Calculated properties

## CsYO2 (space group P63/mmc, No. 194)
DD-r2SCANH with spin-orbit coupling results
computed band-gap energy: 5.4 eV

## LiBa2LuSi2 (space group Pccm, No. 49)
r2SCAN+rVV10 results
enthalpy of formation: -0.5 eV/atom

## HfGeS (space group P4/nmm, No. 129)
r2SCAN+rVV10 results
total magnetic moment per atom: 0.0 μB/atom

## orthorhombic Al2W3O12
NEVPT2 results
vertical excitation energy to the ⁴T2 state of Cr(III): 2.07 eV
⁴A2→⁴T1(F) transition energy of Cr³⁺: 3.09 eV

## CaMgGa (space group P-62m, No. 189)
r2SCAN meta-GGA results
total magnetic moment per atom: 0.0 μB/atom

## 8 µm of 2H-Al2GaInN4, doped to 2e15 cm⁻³
DFT (PBEsol) results
mixing energy relative to the binary end members: 67.5 meV atom⁻¹

## KPtH (space group I4/mmm, No. 139)
r2SCAN+rVV10 results
enthalpy of formation: -0.1 eV/atom

## SrAlGeH (space group P3m1, No. 156)
r2SCAN meta-GGA results
total magnetic moment per atom: 0.0 μB/atom

## scheelite-type HfSiO4
r2SCAN meta-GGA results
enthalpy of formation: -3.4 eV/atom
experiment: HfSiO4 (hafnon (zircon structure), I41/amd): formation enthalpy = -2050.6 kJ/mol (298 K, drop solution calorimetry)

## ScCu2GeSi (space group P4/nmm, No. 129), compare: mixture
RPBE results
V_RPBE: 15.83 Å³ per atom
RPBE formation energy: -0.407 eV/atom

## Ge: germanium with 1 F and 1 Ge added, in charge state +1, structure b66b7d
PBEsol results
energy referenced to the starting point: -0.58 eV

## (110) CsCl-type TiOs surface
DFT (PBE) results
surface energy γ: 2.9 J/m2

## LaAuBi (space group F-43m)
r2SCAN meta-GGA results
mass per unit volume: 10.00 g cm⁻³
cohesive energy E_c: 4.06 eV/atom
DOS at E_F: 0.731 per eV per atom

## Y8N7 (space group Fm-3m, No. 225)
r2SCAN+rVV10 results
total magnetic moment per atom: 0.0 μB/atom

## Mg15Os6As2H36 (space group Imm2)
r2SCAN meta-GGA results
mass per unit volume: 4.99 g cm⁻³
energy relative to competing phases: 9 meV atom⁻¹
cohesive energy E_c: 3.21 eV/atom

## In4TiGe3O14 (space group P21, No. 4)
r2SCAN meta-GGA results
shallow-donor binding energy in the hydrogenic effective-mass approximation: 6.77 meV
effective donor Bohr radius a_D: 37.2 Å
total (electronic + ionic) dielectric constant ε_0 for screening of a point charge: 28.9